crystal, method, remark, "activation enthalpy at 298 K (from separated reactants, singlet path) [kJ/mol]"
Pt(CH2CHCH2)2 + HBr → Pt(CH2CHCH2)Br + CH3CHCH2 (gas-phase protonolysis), PW6B95-D3(BJ)//ωB97X-D3(BJ), the same calculation in ωB97M-V missed its lab check on activation energies, 53.7